Calculated properties

When an isolated pair of neutral He and Ba atoms (lowest electronic state found, relative to the separate atoms) is calculated with scalar-relativistic LDA (remark: not checked against measurements), the E$_{int}$ at R = 0.1 Å is 7457.4 eV, the E$_{int}$ at R = 0.125 Å is 5170.5 eV, the E$_{int}$ at R = 0.15 Å is 3791.6 eV, the E$_{int}$ at R = 0.2 Å is 2257.5 eV, the E$_{int}$ at R = 0.25 Å is 1439.3 eV and the E$_{int}$ at R = 0.3 Å is 960.8 eV.
We ran LAK on r2SCAN geometries on an O atom (bonded to 4 In; 3.37 Å from the defect) at an O vacancy holding one H (charge +1; as H on metal; the missing O was bonded to 3 In; nearest metals In at 2.2 Å, In at 2.2 Å, In at 2.3 Å, In at 3.8 Å and In at 3.8 Å) in amorphous In2O3 (remark: such values missed their lab check; a learned potential made the glass) and found that its ¹⁷O QCC (C_Q) is 2.02 MHz.
When the polar Pca2₁ phase of ZrO$_{2}$ with 6.25 cat.% Y and compensating vacancies on 1.56% of O sites (film orientation (111), biaxial strain +1%, one Zr$_{30}$Y$_{2}$O$_{63}$ SQS, switching path: uniform, polar ↔ spacer layer swap) is calculated with LDA (remark: not checked against measurements), the ferroelectric switching barrier is 24.7 meV per formula unit, the end-point energy difference of the switching path (final minus initial) at fixed dopant arrangement is 15.1 meV per formula unit and the ½ΔP on switching, c-axis component is 47.4 μC cm⁻².
We ran rev-vdW-DF2 on the reaction CHC* + O* → C2* + OH* on the Co(0001) surface (remark: not checked against measurements) and found that its reaction energy for separately adsorbed reactants and products is 0.79 eV.
When an O atom (bonded to 1 In, 1 Ga and 2 Zn at 1.93 to 2.16 Å) in underdense amorphous InGaZnO$_{4}$ of density 4.75 g/cm³ (sample 5, generated by quenching, no defect introduced) is calculated with r²SCAN (remark: such values missed their lab check; a learned potential made the glass), the ¹⁷O QCC (C_Q) is -2.71 MHz and the quadrupolar asymmetry parameter η$_{Q}$ is 0.60.
We ran r2SCAN+rVV10 on the reaction HCl(g) → Cl(surface) + 1/2 H2(g) on Cl-covered Ni(111) at a coverage of 1.6 Cl atoms/nm², starting from the clean surface (periodic surface cell, 0.62 nm² in area) (remark: this method missed its lab check) and found that its mean ΔE$_{rxn}$ from zero up to this coverage is -1.60 eV.
We ran RPBE on r2SCAN+rVV10 geometries on one Ti atom on free-standing graphene with a single C vacancy under 4% biaxial tensile strain (remark: the same calculation in r2SCAN+rVV10 missed its lab check; the saddle is unconfirmed) and found that its penetration transition-state energy vs. free atom is -5.47 eV and its energy at the through-sheet saddle point with respect to an adatom on the defect-free sheet is -3.88 eV.
When gaseous S(NH2)2 (name: diamidosulfur) is calculated with ωB97M-V//ωB97X-D3(BJ) (remark: not checked against measurements), the IP_vert is 9.14 eV and the adiabatic ionization energy (AIE) is 8.03 eV.